Simulation summary

Task: estimate the one-shot HSE06 on r2SCAN+rVV10 orbitals and geometries result for a free-standing (001) film of 6 cation layers cut from antipolar orthorhombic (Pbca) Hf0.5Zr0.5O2 (indexed on a 10.0 × 5.2 × 5.1 Å cell, Hf and Zr in alternate planes, with 2 H2O taken up on each face per 53 Å² cell) (remark: not checked against measurements; sensitive to the arrangement of H).
Answer: ΔIP vs. bare film (bulk VBM reference, mean of both surfaces) -0.85 eV